Simulation summary

Mn₂Pt₉As in P4/mmm, tetragonal by DFT-r2SCAN => electrons per atom (filled shells, As 4p) 3.2, band centre from the Fermi level (filled shells, As 4p) -5.72 eV
Sr₃Ni₄Zn₂ in C2/m, monoclinic by DFT-r2SCAN => electrons per atom (filled shells, Ni 3d) 9.1, band centre from the Fermi level (filled shells, Ni 3d) -1.51 eV, electrons per atom (filled shells, Zn 3d) 10, band centre from the Fermi level (filled shells, Zn 3d) -7.24 eV
CdAlNpO₆ in P-31c, trigonal by DFT-r2SCAN => electrons per atom (filled shells, Cd 4d) 9.9, band centre from the valence band top (filled shells, Cd 4d) -6.32 eV, electrons per atom (filled shells, Al 3p) 0.6, band centre from the valence band top (filled shells, Al 3p) -3.92 eV, electrons per atom (filled shells, Np 6d) 1.7, band centre from the valence band top (filled shells, Np 6d) -3.86 eV
NaCoNbSe3 in P21/m by DFT-r2SCAN => electrons per atom (filled shells, Co 3d) 7.8, band centre from the valence band top (filled shells, Co 3d) -2.31 eV, electrons per atom (filled shells, Nb 4d) 4.1, band centre from the valence band top (filled shells, Nb 4d) -3.28 eV, electrons per atom (filled shells, Se 4p) 4.6, band centre from the valence band top (filled shells, Se 4p) -3.69 eV
PrPd₂O₄ in I4₁/a, tetragonal by DFT-r2SCAN => electrons per atom (filled shells, Pr 5d) 1.2, band centre from the Fermi level (filled shells, Pr 5d) -3.63 eV, electrons per atom (filled shells, Pd 4d) 8.4, band centre from the Fermi level (filled shells, Pd 4d) -2.78 eV, electrons per atom (filled shells, O 2p) 4.9, band centre from the Fermi level (filled shells, O 2p) -3.32 eV
Sm₂Zn₆Ge₃ in P-62m, hexagonal by DFT-r2SCAN => electrons per atom (filled shells, Sm 5d) 2.6, band centre from the Fermi level (filled shells, Sm 5d) -2.90 eV, electrons per atom (filled shells, Zn 3d) 10, band centre from the Fermi level (filled shells, Zn 3d) -8.09 eV, electrons per atom (filled shells, Ge 4s) 1.5, band centre from the Fermi level (filled shells, Ge 4s) -9.47 eV
Ti4NbPd3 in P4/mmm by DFT-r2SCAN => electrons per atom (filled shells, Ti 3d) 2.8, band centre from the Fermi level (filled shells, Ti 3d) -1.75 eV, electrons per atom (filled shells, Nb 4d) 4.5, band centre from the Fermi level (filled shells, Nb 4d) -1.47 eV, electrons per atom (filled shells, Pd 4d) 9.2, band centre from the Fermi level (filled shells, Pd 4d) -3.99 eV
RbCuI₂Cl₆ in P-1, triclinic by r2SCAN+rVV10 => electrons per atom (filled shells, Rb 4p) 6.0, band centre from the valence band top (filled shells, Rb 4p) -9.63 eV, electrons per atom (filled shells, Cu 3d) 9.3, band centre from the valence band top (filled shells, Cu 3d) -2.88 eV, electrons per atom (filled shells, I 5p) 4.7, band centre from the valence band top (filled shells, I 5p) -1.80 eV
GaTiSe₃ in Pnma, orthorhombic by r2SCAN+rVV10 => electrons per atom (filled shells, Ga 4s) 1.0, band centre from the valence band top (filled shells, Ga 4s) -8.17 eV, electrons per atom (filled shells, Ga 4p) 1.7, electrons per atom (filled shells, Ti 3d) 2.7, band centre from the valence band top (filled shells, Ti 3d) -2.45 eV, electrons per atom (filled shells, Se 4p) 4.5
Ti₂Mn₂Ir₂GaAl in C222, orthorhombic by DFT-r2SCAN => electrons per atom (filled shells, Ti 3d) 2.9, band centre from the valence band top (filled shells, Ti 3d) -2.43 eV, electrons per atom (filled shells, Mn 3d) 5.6, band centre from the valence band top (filled shells, Mn 3d) -3.05 eV, electrons per atom (filled shells, Ir 5d) 8.0, band centre from the valence band top (filled shells, Ir 5d) -3.52 eV
CuPd₂O₅ in C2/c, monoclinic by r2SCAN+U => electrons per atom (filled shells, Cu 3d) 9.2, band centre from the valence band top (filled shells, Cu 3d) -3.56 eV, electrons per atom (filled shells, Pd 4d) 7.9, band centre from the valence band top (filled shells, Pd 4d) -4.06 eV, electrons per atom (filled shells, O 2p) 4.9, band centre from the valence band top (filled shells, O 2p) -3.62 eV
Co₂O₃F in Cmce, orthorhombic by r2SCAN+U => electrons per atom (filled shells, Co 3d) 6.8, band centre from the valence band top (filled shells, Co 3d) -5.01 eV, electrons per atom (filled shells, O 2p) 4.9, band centre from the valence band top (filled shells, O 2p) -3.49 eV, electrons per atom (filled shells, F 2p) 5.7, band centre from the valence band top (filled shells, F 2p) -4.41 eV
La₆Bi₂PTe₃ in C2/m, monoclinic by r2SCAN+rVV10 => electrons per atom (filled shells, La 5d) 2.1, electrons per atom (filled shells, La 4f) 0.2, band centre from the Fermi level (filled shells, La 4f) -2.05 eV, electrons per atom (filled shells, Bi 6s) 1.5, band centre from the Fermi level (filled shells, Bi 6s) -10.80 eV, electrons per atom (filled shells, Bi 6p) 3.6
CaYAgTe₂S in Cmcm, orthorhombic by r2SCAN+rVV10 => electrons per atom (filled shells, Ag 4d) 9.8, band centre from the valence band top (filled shells, Ag 4d) -4.52 eV, electrons per atom (filled shells, Y 4d) 1.9, electrons per atom (filled shells, Te 5s) 1.8, band centre from the valence band top (filled shells, Te 5s) -10.84 eV, electrons per atom (filled shells, Te 5p) 4.9
Ba₃Si in Pnma, orthorhombic by r2SCAN+rVV10 => electrons per atom (filled shells, Ba 5p) 6.0, band centre from the Fermi level (filled shells, Ba 5p) -14.47 eV, electrons per atom (filled shells, Si 3p) 4.3, band centre from the Fermi level (filled shells, Si 3p) -1.38 eV
Zr₂Ni₃PtSi₄ in P-4m2, tetragonal by DFT-r2SCAN => electrons per atom (filled shells, Zr 4d) 3.2, band centre from the Fermi level (filled shells, Zr 4d) -2.81 eV, electrons per atom (filled shells, Ni 3d) 8.9, band centre from the Fermi level (filled shells, Ni 3d) -2.97 eV, electrons per atom (filled shells, Pt 5d) 8.9, band centre from the Fermi level (filled shells, Pt 5d) -4.95 eV
Sc₂WNi₉ in P4/mmm, tetragonal by DFT-r2SCAN => electrons per atom (filled shells, Sc 3d) 2.1, band centre from the Fermi level (filled shells, Sc 3d) -2.94 eV, electrons per atom (filled shells, W 5d) 5.1, band centre from the Fermi level (filled shells, W 5d) -4.21 eV, electrons per atom (filled shells, Ni 3d) 8.9, band centre from the Fermi level (filled shells, Ni 3d) -2.39 eV
BiFePtO₆ in P-31c, trigonal by r2SCAN+U => electrons per atom (filled shells, Bi 6s) 1.3, band centre from the Fermi level (filled shells, Bi 6s) -9.51 eV, electrons per atom (filled shells, Bi 6p) 1.1, band centre from the Fermi level (filled shells, Bi 6p) -5.18 eV, electrons per atom (filled shells, Fe 3d) 5.6, band centre from the Fermi level (filled shells, Fe 3d) -6.18 eV
BaAgGa₂Sn in Imm2, orthorhombic by DFT-r2SCAN => electrons per atom (filled shells, Ga 4p) 2.3, band centre from the Fermi level (filled shells, Ga 4p) -2.76 eV, electrons per atom (filled shells, Sn 5s) 1.5, band centre from the Fermi level (filled shells, Sn 5s) -7.17 eV, electrons per atom (filled shells, Sn 5p) 2.9, band centre from the Fermi level (filled shells, Sn 5p) -2.77 eV
Li₂LaAtO₆ in R-3, rhombohedral by DFT-r2SCAN => electrons per atom (filled shells, La 5d) 1.1, band centre from the valence band top (filled shells, La 5d) -2.36 eV, electrons per atom (filled shells, La 4f) 0.2, band centre from the valence band top (filled shells, La 4f) -1.19 eV, electrons per atom (filled shells, At 6p) 1.5, band centre from the valence band top (filled shells, At 6p) -4.93 eV
Na₄U₃HfN₈ in R-3m, rhombohedral by DFT-r2SCAN => electrons per atom (filled shells, U 6d) 1.9, band centre from the valence band top (filled shells, U 6d) -3.78 eV, electrons per atom (filled shells, U 5f) 2.6, band centre from the valence band top (filled shells, U 5f) -1.88 eV, electrons per atom (filled shells, Hf 5d) 1.9, band centre from the valence band top (filled shells, Hf 5d) -3.41 eV
Rb₃LaCl₆ in R-3, rhombohedral by r2SCAN+rVV10 => electrons per atom (filled shells, Rb 4p) 6.0, band centre from the valence band top (filled shells, Rb 4p) -8.14 eV, electrons per atom (filled shells, La 5d) 1.6, electrons per atom (filled shells, La 4f) 0.2, band centre from the valence band top (filled shells, La 4f) -0.32 eV, electrons per atom (filled shells, Cl 3p) 5.6
Tl₃YbSe₃ in P2₁/m, monoclinic by r2SCAN+rVV10 => electrons per atom (filled shells, Tl 6s) 1.8, band centre from the Fermi level (filled shells, Tl 6s) -4.45 eV, electrons per atom (filled shells, Tl 6p) 1.1, electrons per atom (filled shells, Yb 5d) 1.9, electrons per atom (filled shells, Yb 4f) 13.3, band centre from the Fermi level (filled shells, Yb 4f) -1.47 eV
Rb₃H₃As₂O₈ in P1, triclinic by DFT-r2SCAN => electrons per atom (filled shells, Rb 4p) 6.0, band centre from the valence band top (filled shells, Rb 4p) -8.38 eV, electrons per atom (filled shells, H 1s) 0.4, band centre from the valence band top (filled shells, H 1s) -6.50 eV, electrons per atom (filled shells, As 4s) 0.5, band centre from the valence band top (filled shells, As 4s) -8.06 eV